Calculated properties

rev-vdW-DF2 predicts that SiH2 adsorbed on Co/Si-terminated CoSi2(110) has a net QTAIM charge on the adsorbate of -0.03 e, a Δφ on adsorption at 1.21 nm² per adsorbate of -0.18 eV and a maximum harmonic vibrational wavenumber of the adsorbate of 2129 1/cm. rev-vdW-DF2 predicts that Mo(CH₂CHCH₂)(CO)* on Mo(111) has a net QTAIM charge on the adsorbate of -1.28 e, a Δφ on adsorption at 1.2 nm² per adsorbate of -0.18 eV and a maximum harmonic vibrational wavenumber of the adsorbate of 3060 1/cm. rev-vdW-DF2 predicts that atomic Co adsorbed on Co/Si-terminated CoSi(100) precovered with 9.4 SiCl per nm² (1.17 nm² cell) has a net QTAIM charge on the adsorbate of -0.44 e, a work function change upon adsorption, ΔΦ of -0.09 eV and a maximum harmonic vibrational wavenumber of the adsorbate of 277 1/cm. r²SCAN+rVV10 predicts that SiF₄/a-SiO₂ with 4.1 surface OH groups per nm² (coverage 0.69 per nm², intact) (remark: one small patch, and a learned potential made the glass; the surface is metastable, as it has a lower form) has a net atoms-in-molecules (Bader) charge on the adsorbate of -0.03 e and an adsorbate-induced shift of the vacuum level of -0.02 eV. rev-vdW-DF2 gives CuO(hfac) on Cu(111) (hfac: hexafluoroacetylacetonate) a net QTAIM charge on the adsorbate of -1.03 e, a Δφ on adsorption at 1.41 nm² per adsorbate of 0.32 eV and a maximum harmonic vibrational wavenumber of the adsorbate of 3136 1/cm. r²SCAN+rVV10 gives GeH4 adsorbed on Ir(111), with a quarter layer of O in fcc hollows (2×2) (coverage 0.98 per nm², intact) (remark: at best metastable, as a reacted form is lower in r2SCAN+rVV10) a net atoms-in-molecules (Bader) charge on the adsorbate of 0.01 e and an adsorption-induced work function change of -0.13 eV. r²SCAN+rVV10 predicts that SiMe3(NMe2) adsorbed on bare anatase TiO2(101) (coverage 0.86 per nm², intact) has a net atoms-in-molecules (Bader) charge on the adsorbate of 0.12 e and an adsorbate-induced shift of the vacuum level of -0.89 eV. r²SCAN+rVV10 gives Si(nPr)Cl3 adsorbed on amorphous Si3N4 with 4.3 NH2 and 4.3 NH per nm² (coverage 0.86 per nm², intact) (remark: one small patch, and a learned potential made the glass; the surface is metastable, as it has a lower form) a net atoms-in-molecules (Bader) charge on the adsorbate of -0.01 e and an adsorbate-induced shift of the vacuum level of 0.24 eV.